First-principles data

With SevenNet-l3i5 (machine-learned potential), we obtain for the (010) Rh₆NiAl₅ surface (space group Cmmm) (6.3 Å slab) a surface energy γ of 1.87 J/m^2.

Calculations on the (110) Ba₄SrZn₅ surface (space group P4/mmm) (11.2 Å slab) with r2SCAN meta-GGA yield a surface energy γ of 0.48 J/m^2.

With r2SCAN meta-GGA, we obtain for the (110) Ir₃InAl₂ surface (space group P4/mmm) (6.3 Å slab) a surface energy γ of 2.05 J/m^2.

Calculations on the (11-20) Cd₄HgS₄Se surface (space group R3m) (6.2 Å slab) with N12 (remark: doubtful: it includes the strain energy of another functional's geometry) yield a surface energy γ of 0.30 J/m^2.

Calculations on the (100) BaCdAsF surface (space group P4/nmm) (13.1 Å slab) with PET-MAD-S 1.6 (machine-learned potential) yield a surface energy γ of 0.69 J/m^2.

Calculations on the (11-20) Pb₂CdSnTe₄ surface (space group R3m) (11.2 Å slab) with HISS (remark: doubtful: it includes the strain energy of another functional's geometry) yield a surface energy γ of 0.26 J/m^2.

Calculations on the (100) KNOF₂ surface (space group Pnma) (10.3 Å slab) with DFT (PBEsol) yield a surface energy γ of 0.17 J/m^2.

With MACE-MPA-0 (machine-learned potential), we obtain for the (100) BaIn₂Ga₂ surface (space group I4/mmm) (7.1 Å slab) a surface energy γ of 0.49 J/m^2.

Calculations on the (110) InAu₂Sb surface (space group P4/mmm) (5.6 Å slab) with HISS (remark: doubtful: it includes the strain energy of another functional's geometry) yield a surface energy γ of 0.43 J/m^2.

With r2SCAN meta-GGA, we obtain for the (100) AlB₂PAs₂ surface (space group Imm2) (8.8 Å slab) a surface energy γ of 1.08 J/m^2.

Calculations on the (100) BaPtIn₃ surface (space group I4mm) (9.5 Å slab) with PET-OMat-S (machine-learned potential) yield a surface energy γ of 0.58 J/m^2.

With vdW-DF3-opt2, we obtain for the (0001) Hf₆In₂N surface (space group P-3m1) (10.2 Å slab) (remark: doubtful: it includes the strain energy of another functional's geometry) a surface energy γ of 1.95 J/m^2.

With HSE06 hybrid DFT, we obtain for the (11-20) Zr₃VIn₂C₂ surface (space group P3m1) (6.5 Å slab) (remark: doubtful: it includes the strain energy of another functional's geometry) a surface energy γ of 1.98 J/m^2.

With MACE-MPA-0 (machine-learned potential), we obtain for the (001) Pd₅Se₂ surface (space group C2/c) (13.6 Å slab) a surface energy γ of 0.64 J/m^2.

Calculations on the (10-11) surface of ThCd2 (space group P6/mmm) (15.9 Å film) with DFT (PBEsol) yield a surface energy γ of 1.06 J/m^2.

With DFT (PBEsol), we obtain for the (110) HfTiGe₄ surface (space group C2/m) (11.8 Å slab) a surface energy γ of 1.38 J/m^2.